Computed values

PBEsol run on CaLa2CSn (space group P4/mmm), neutral N interstitial, 30-atom cell finished: DOS within ~0.4 eV of E_F = 0.411 states/eV per atom
r2SCAN run on W2Mo4NbCrC8 (space group Cm) finished: DOS within ~0.4 eV of E_F = 0.311 states/eV per atom, enthalpy of mixing ΔH_mix from the Imm2 end members WMo2CrC4 and WMo2NbC4 = 3.631 meV per atom
PBEsol run on Mo2O7Y2 (space group Fd-3m), Cr-for-Mo substitution, site fraction 1/8 finished: DOS within ~0.4 eV of E_F = 0.296 states/eV per atom, spin polarization around the Fermi energy = 84.48 %, net μ_spin per cell = 16 μ_B, highest spin magnetic moment among all atomic sites = 2.542 μ_B
PBEsol run on Yb3InC (space group Pm-3m), Ge substituting for C, 1 in 7 finished: DOS within ~0.4 eV of E_F = 5.506 states/eV per atom
PBEsol run on CaGe2Rh (space group C2/m), Cu-for-Rh substitution, site fraction 1/8 finished: DOS within ~0.4 eV of E_F = 0.461 states/eV per atom
r²SCAN+D3(BJ) run on 1T-NbSe2 (space group P-3m1) finished: DOS within ~0.4 eV of E_F = 0.527 states/eV per atom
HSE06 run on Zr2Ta4C5Si (space group Pm), Mn substituting for Ta (6-fold site), 1 in 8 finished: DOS within ~0.4 eV of E_F = 0.242 states/eV per atom, spin polarization around the Fermi energy = -0.60 %, net μ_spin per cell = 4.013 μ_B, highest spin magnetic moment among all atomic sites = 4.079 μ_B
r2SCAN run on CoMgPd6 (space group P4/mmm), Pt-for-Pd substitution (next to 4 Mg and 8 Pd), site fraction 1/24 finished: DOS within ~0.4 eV of E_F = 0.855 states/eV per atom, spin polarization around the Fermi energy = -25.79 %, net μ_spin per cell = 13.55 μ_B, highest spin magnetic moment among all atomic sites = 2.240 μ_B